Computed values

- Cu2MgSiTeSe3 (Cm): r²SCAN bulk modulus 62 GPa
- KNa3Cr4Te8 (R-3m): r²SCAN+rVV10 bulk modulus 43 GPa